{"formula": "low-density non-crystalline InGaZnO4 (mass density 5.53 g/cm³)", "case": "O atom (bonded to 2 In and 1 Zn; 2.95 Å from the defect) at an O vacancy (charge 0; the missing O was bonded to 1 In, 1 Ga and 2 Zn; nearest metals Ga at 1.6 Å, Zn at 1.8 Å, In at 2.2 Å, Zn at 2.6 Å and Ga at 3.5 Å)", "xc": "HSE06 on r²SCAN geometries", "remark": "such values missed their lab check; a learned potential made the glass", "¹⁷O NMR quadrupolar coupling parameter C_Q [MHz]": 5.36}